Computed values

## Zr$_{2}$TiSe$_{3}$Te$_{3}$ (space group #8), 2D form, 2 layers
HSE06+D3(BJ) results
calculated bandgap energy: 0.00 eV

## HfZr$_{2}$ZnO (space group #36)
r2SCAN results
mass per unit volume: 8.808 g/cm³
⟨d$_{NN}$⟩: 2.372 Å
unit-cell parameter a: 3.387 Å
b lattice parameter: 11.14 Å
unit-cell edge length c: 8.836 Å
mean bond length at the Zr site for 2-fold coordination: 2.293 Å